{"compound": "amorphous Si0.64Mg0.36O1.19N0.3", "method": "r²SCAN with HSE06's shift", "remark": "a learned potential made the glass", "calculated optical band gap (Tauc) [eV]": 5.55, "real part of the refractive index at 633 nm": 1.671}
{"compound": "amorphous (ZrO2)0.521(HfO2)0.438(La2O3)0.042", "method": "r²SCAN with HSE06's shift", "remark": "a learned potential made the glass", "calculated optical band gap (Tauc) [eV]": 5.24, "real part of the refractive index at 633 nm": 2.133}
{"compound": "amorphous Hf0.62Al0.38O1.27N0.36", "method": "r²SCAN with HSE06's shift", "remark": "a learned potential made the glass", "calculated optical band gap (Tauc) [eV]": 4.08, "real part of the refractive index at 633 nm": 2.107}
{"compound": "amorphous Ge50Sb20S30", "method": "r²SCAN with HSE06's shift", "remark": "a learned potential made the glass; this method failed a lab check: Tauc gap, between like materials", "calculated optical band gap (Tauc) [eV]": 0.358}
{"compound": "amorphous Ge25Sb20Te41Se14", "method": "r²SCAN with HSE06's shift", "remark": "a learned potential made the glass; this method failed a lab check: Tauc gap, between like materials", "calculated optical band gap (Tauc) [eV]": 0.576}
{"compound": "amorphous (SiO2)0.667(K2O)0.193(B2O3)0.093(P2O5)0.047", "method": "r²SCAN with HSE06's shift", "remark": "a learned potential made the glass", "calculated optical band gap (Tauc) [eV]": 6.57, "real part of the refractive index at 633 nm": 1.481}
{"compound": "amorphous (Ta2O5)0.439(Bi2O3)0.316(TiO2)0.246", "method": "r²SCAN with HSE06's shift", "remark": "a learned potential made the glass", "calculated optical band gap (Tauc) [eV]": 4.09, "real part of the refractive index at 633 nm": 2.216}
{"compound": "amorphous Ge13Se56S31", "method": "r²SCAN with HSE06's shift", "remark": "a learned potential made the glass; this method failed a lab check: Tauc gap, between like materials", "calculated optical band gap (Tauc) [eV]": 1.85}
{"compound": "amorphous (La2O3)0.274(TiO2)0.484(BaO)0.242", "method": "r²SCAN with HSE06's shift", "remark": "a learned potential made the glass", "calculated optical band gap (Tauc) [eV]": 4.60, "real part of the refractive index at 633 nm": 2.051}
{"compound": "amorphous Si53B47 oxynitride with 22% N", "method": "r²SCAN with HSE06's shift", "remark": "a learned potential made the glass", "calculated optical band gap (Tauc) [eV]": 5.16, "real part of the refractive index at 633 nm": 1.563}
{"compound": "amorphous Ge11Sb29Te25Se35 (at.%)", "method": "r²SCAN with HSE06's shift", "remark": "a learned potential made the glass; this method failed a lab check: Tauc gap, between like materials", "calculated optical band gap (Tauc) [eV]": 0.935}
{"compound": "amorphous Ge46Se49Te5", "method": "r²SCAN with HSE06's shift", "remark": "a learned potential made the glass; this method failed a lab check: Tauc gap, between like materials", "calculated optical band gap (Tauc) [eV]": 0.990}
{"compound": "Si24.5Ba13.2O62.3 glass", "method": "r²SCAN with HSE06's shift", "remark": "a learned potential made the glass", "calculated optical band gap (Tauc) [eV]": 6.16, "real part of the refractive index at 633 nm": 1.619}
{"compound": "amorphous (ZrO2)0.667(Bi2O3)0.19(TiO2)0.143", "method": "r²SCAN with HSE06's shift", "remark": "a learned potential made the glass", "calculated optical band gap (Tauc) [eV]": 3.69, "real part of the refractive index at 633 nm": 2.319}
{"compound": "amorphous Si0.94Zr0.06O0.14N1.24", "method": "r²SCAN with HSE06's shift", "remark": "a learned potential made the glass", "calculated optical band gap (Tauc) [eV]": 3.77, "real part of the refractive index at 633 nm": 2.076}
{"compound": "amorphous Hf0.62Al0.38O0.72N0.72", "method": "r²SCAN with HSE06's shift", "remark": "a learned potential made the glass", "calculated optical band gap (Tauc) [eV]": 3.55, "real part of the refractive index at 633 nm": 2.286}
{"compound": "amorphous (La2O3)0.42(Al2O3)0.261(HfO2)0.319", "method": "r²SCAN with HSE06's shift", "remark": "a learned potential made the glass", "calculated optical band gap (Tauc) [eV]": 5.54, "real part of the refractive index at 633 nm": 1.956}
{"compound": "amorphous Zr50Ti35Bi15 oxide", "method": "r²SCAN with HSE06's shift", "remark": "a learned potential made the glass", "calculated optical band gap (Tauc) [eV]": 4.13, "real part of the refractive index at 633 nm": 2.279}
{"compound": "amorphous Sb60S30Te10", "method": "r²SCAN with HSE06's shift", "remark": "a learned potential made the glass; this method failed a lab check: Tauc gap, between like materials", "calculated optical band gap (Tauc) [eV]": 0.594}
{"compound": "amorphous (SiO2)0.515(Y2O3)0.156(ZrO2)0.287(B2O3)0.042", "method": "r²SCAN with HSE06's shift", "remark": "a learned potential made the glass", "calculated optical band gap (Tauc) [eV]": 5.60, "real part of the refractive index at 633 nm": 1.805}
{"compound": "amorphous Ge36Se37S27 (at.%)", "method": "r²SCAN with HSE06's shift", "remark": "a learned potential made the glass; this method failed a lab check: Tauc gap, between like materials", "calculated optical band gap (Tauc) [eV]": 1.82}
{"compound": "amorphous Si0.82Al0.18O0.49N0.95", "method": "r²SCAN with HSE06's shift", "remark": "a learned potential made the glass", "calculated optical band gap (Tauc) [eV]": 5.07, "real part of the refractive index at 633 nm": 1.886}
{"compound": "amorphous La2O3–Sc2O3–ZrO2 (72.2 mol% La2O3, 13 mol% Sc2O3, 14.8 mol% ZrO2)", "method": "r²SCAN with HSE06's shift", "remark": "a learned potential made the glass", "calculated optical band gap (Tauc) [eV]": 5.06, "real part of the refractive index at 633 nm": 2.097}
{"compound": "amorphous Te40Ge30Se30", "method": "r²SCAN with HSE06's shift", "remark": "a learned potential made the glass; this method failed a lab check: Tauc gap, between like materials", "calculated optical band gap (Tauc) [eV]": 0.729}